LDA run on Sn4S7Se (R3m), -0.8% biaxial strain in the (10-10) plane (remark: doubtful) finished: hole effective mass (harmonic mean over directions) = 0.732 m_0